* AlTa4W5 (space group P4/mmm, #123): PET-OMAD-S (machine-learned potential) E_form -0.02 eV atom⁻¹